{"formula": "GdTaO4", "sg": "No. 13", "xc": "HSE06", "computed maximum gap around the Fermi energy [eV]": 5.693, "computed gap between the highest occupied and lowest unoccupied levels [eV]": 5.693, "maximum local spin moment [μB]": 6.845}